DFT results

r²SCAN+U, scaled to measurement gives ordered K₀.₅Na₀.₅MgSi₂O₅F [C2] an energy of Mn²⁺'s emission from r2SCAN+U of 1.75 eV.

r²SCAN+U, scaled to measurement predicts that ZnBe2Se3 [Cc] has an energy of Mn²⁺'s emission from r2SCAN+U of 2.12 eV.